First-principles data

formula	symmetry	case	method	remark	result
4H-SiC	-	diffusion of interstitial hydrogen, path: the lowest for long-range travel within one plane, charge +1	DFT-HSE06	a rival form or path lies close; not checked against measurements	minimum eigenvalue of ΔPij = Pij(saddle) − ⟨Pij(ground state)⟩, averaged over orientations, P being the elastic dipole tensor (positive for expansion) -6.2 eV; ΔP2 (ΔP1 ≤ ΔP2 ≤ ΔP3), principal values of the saddle-point elastic dipole minus the orientation-averaged ground-state dipole, positive = expansive 0.4 eV; maximum eigenvalue of the elastic dipole difference P_saddle − ⟨Pgs⟩, with ⟨ ⟩ the average over orientations (positive = expansive) 2.4 eV
amorphous In2O3 (a-In2O3)	-	O atom (bonded to 3 In at 2.05 to 2.11 Å), non-defective cell, melt-quench realization 2	r²SCAN with semicore states	such values missed their lab check; a learned potential made the glass	NQCC C_Q for ¹⁷O 4.95 MHz
solution-phase oxidation by HO2⁻ of the Ge–Si linkage in Ge(SiH3)(OH)2–SiH3 (a cluster mimicking SiGe, with water as solvent)	-	explicit solvation by 3 extra waters, 1 molar etchant, oxidation in more than one elementary step	ωB97M-V/SMD//B3LYP-D4	this method missed its lab check; no saddle was found, so a constrained structure stands in for it	ΔG of TS1 for Ge-O bond formation at 25 °C with respect to the separate reactants 21.5 kJ mol⁻¹
aqueous reaction of water with the GaP model cluster Ga(OH)2(H2O)-PH2 that breaks the Ga–P bond	-	no further explicit waters, etchant at 1 mol/L, hydrolysis	PBE0-D3(BJ)/SMD//B3LYP-D4	this method missed its lab check; the metal has fewer neighbors than in many solids, so may react far more easily than its film; the metal may hold too few waters; ωB97M-V's barriers on metals are below measured ones	maximum Gibbs energy rise from the reactants or any minimum to a later transition state at 25 °C 69.3 kJ mol⁻¹; lg(k/s⁻¹) per bond from Eyring theory in pure H2O at 25 °C 0.7
the reaction SiClF3* → SiClF2* + F* on Si-terminated tetragonal MoSi2(112)	-	-	optB88-vdW//rev-vdW-DF2	not checked against measurements	ΔE_rxn (species adsorbed separately) -1.03 eV
Si(100)-(2×1):H,OH with one of each on every dimer and all OH along the same edge of the row	-	C atom (bonded to 2 H, C and Ga; one of 3 alike) of intact adsorbed GaEt3, surface coverage 0.85 nm⁻²	PBEsol ΔSCF on r²SCAN+rVV10 geometries	its lab check passed, but had no case like this	carbon 1s ionisation energy referred to the adsorbate-free surface's vacuum level after calibration against a single measured line 287.65 eV
w-GaN:La with La at 16.7% of cation sites	-	stress-free, Ga40La8N48 SQS supercell, one configuration	DFT-HSE06	not checked against measurements	c-axis longitudinal acoustic velocity with piezoelectric stiffening 6.89 km s⁻¹
alpha-quartz SiO2	-	hydrogen-fluorine pair (H(i)–F(i)), net magnetization 1 μB (q = +1), 0 μB (q = 0), metastable geometry for q = +1	DFT-HSE06	one charge would lose its carrier to a band	generalised configuration coordinate offset ΔQ between the +1 and 0 charge states 2.64 amu^½ Å; largest atom displacement on changing charge state, +1/0 0.24 angstrom
a-Si:H with C_H = 10 at.% (simulation cell: H12Si108)	-	one Ar atom, at the diffusion bottleneck of one model cell, within a ring of 12 silicon atoms, centred 1.52 Å from the nearest atom of the undistorted glass, with a closest contact of 2.39 Å between Ar and H	r²SCAN+rVV10	not checked against measurements; a learned potential made the glass; bonds of the glass change	bottleneck energy of the easiest permeation path through the glass, relative to the permeant in vacuum 4.48 eV; migration barrier from the lowest-energy site to the highest saddle point on the most favorable path through the glass 4.61 eV; zero-point energy correction to the permeation barrier 0.02 eV
non-crystalline AlN	-	reaction Al-N + HCl → Al-Cl + H-N of one molecule with one Al-N bond, one site picked for a low TS, d(Al–N) = 1.85 Å, CN(attacked Al) = 4 N, CN(leaving N) = 4 Al, ∠Al–N–Al = 88°, 92°, 113° to the bond	r²SCAN+rVV10	this method missed its lab check on reaction energies; a learned potential made the glass; other bonds change too; the search is unsure in glasses with a metal; the molecule falls apart with no barrier; the attacked bond doesn't fully break	energy of reaction from the separated gas molecule and glass, negative when energetically favored -0.55 eV
IrCl(CO) adsorbed on the Al/Ir-terminated IrAl(110) surface	-	-	RPBE//rev-vdW-DF2	the same calculation in rev-vdW-DF2 missed its lab check	E_form (ref. Ir(s), CH4(g), H2O(g), HCl(g), H2(g)) 1.27 eV
monoclinic HfO2	P21/c	molybdenum dopant on a hafnium site, total spin moment of 2 μB in the 0 charge state and 3 μB in the -1 charge state	DD-r²SCAN	such barriers missed their lab check, and real ones can be far lower	classical activation energy for electron capture at charge 0, from the CC diagram 0.14 eV; Marcus activation energy for electron capture by the defect in charge state 0 0.14 eV
the gas-phase dissociative ionization e⁻ + Co(CO)3(NO) → Co(CO)3 + NO⁺ + 2 e⁻	-	-	r²SCAN-D4//ωB97X-D3(BJ)	not checked against measurements	thermochemical onset at 0 K 12.21 eV
aluminum substituting for zinc at the 180-degree domain wall on (10-10) in wurtzite ZnO	-	IDB*-type inversion domain wall (zigzag), defect in the +1 charge state, areal defect density 1/201 Å⁻², flat-wall migration	LDA on r²SCAN+rVV10 geometries	not checked against measurements; uncorrected for its images' field, which can attract the wall	activation energy of the single wall step that crosses the defect, taken in the easier direction 2.794 eV; energy barrier for the DW to step through the point defect, hard direction of motion 2.948 eV; Ea for domain-wall motion past the defect (overall, easy direction) 3.218 eV; highest overall energy barrier for domain-wall motion past the defect in the harder direction 3.221 eV
W(CO) adsorbate on the silicon-terminated (112) face of tetragonal-phase WSi2	-	-	RPBE//rev-vdW-DF2	the same calculation in rev-vdW-DF2 missed its lab check	E_form using solid W and CH4, H2O and H2 gases as references 2.15 eV
TiN	Fm-3m	gold dopant on a nitrogen site	RPBE on r²SCAN geometries	not checked against measurements	heat of solution of gold (references: bulk Au, N2) 7.29 eV